Relaxed structures from a DFT study of the gas-phase protolysis Al(CH3O)F2 + CH3OH → Al(CH3O)2F + HF

They can include metastable forms and fragments. Learned potentials proposed many of the starting structures.

The reactants' complex (1 Al, 2 C, 2 F, 7 H and 2 O atoms, singlet), relaxed in ωB97X-D3(BJ):
14
pbc="F F F"
Al 0.488 -0.213 0.726
C -1.333 -2.358 0.348
H -0.738 -3.281 0.229
H -2.252 -2.472 -0.254
H -1.632 -2.278 1.409
O -0.616 -1.229 -0.086
F 0.203 0.142 2.325
F 2.105 -0.261 0.317
C 0.937 2.237 -0.853
H 1.577 2.558 -0.024
H 1.548 1.724 -1.608
H 0.412 3.102 -1.281
O -0.036 1.327 -0.29
H -0.661 1.002 -0.957
